Simulation summary

BeGeP2 (I-42d) / AFQMC on cohesion (with the RPA's size correction) / AFQMC atomization energy per atom: 4.004 eV/atom / relative correlation contribution to the cohesive energy: 43 %
IrMn5(021) slab (No. 65) / DFT (r2SCAN) / E_surf: 1.97 J m⁻²
Pd7Ba3C2 (No. 166) / DFT (r2SCAN) / magnetic moment per atom: 0.00 μ_B/atom
NiAs-type SnIr / DFT (r2SCAN) / modulus of rigidity: 63 GPa / Young's modulus (Y): 168 GPa
Bi2GeO5 (No. 36) / hybrid DFT (HSE06) / K_HSE06: 53 GPa / shear modulus (HSE06): 44 GPa / elastic modulus E at the HSE06 level: 103 GPa
double perovskite YBa2SbO6(311) slab (No. 225) / DFT (r2SCAN) (remark: may be polar) / E_surf: 1.50 J m⁻²
CaCTeO5 (No. 61) / diffusion Monte Carlo on cohesion (with LDA's fixed nodes, against r2SCAN) / DMC correction to the cohesive energy: -0.14 eV/atom
Nb8Ni2O15 (No. 15) / DFT (r2SCAN) / ρ: 6.49 g cm⁻³ / energy above the convex hull of competing phases: 236 meV per atom / E_coh: 6.44 eV/atom
Sc2Ba2O5 (No. 55) / diffusion Monte Carlo on cohesion (with LDA's fixed nodes) / E_coh (DMC): 6.22 eV/atom
ThAg2Tl2Se4 (No. 12) / DFT (r2SCAN) / mean atomic volume: 27.4 Å3/atom
LiMgSbO4 (Imma) / hybrid DFT (HSE06) / theoretical lowest direct bandgap: 4.68 eV
Gd2Rh2Hg (P4/mbm) / r2SCAN+rVV10 / ρ: 11.49 g cm⁻³ / energy above the convex hull of competing phases: 6 meV per atom / E_coh: 4.88 eV/atom / density of states at the Fermi level: 0.60 per eV per atom